crystal & symmetry & system & functional & remark & highest optical phonon frequency at Γ [cm^-1] \\
\hline
Al2InN4Sc & C2/m & pressure: 4 GPa & GGA-PBEsol & without LO-TO splitting & 667 \\
Br6HgLaTl & P312 & pressure: 1 GPa & HSEsol & without LO-TO splitting & 169 \\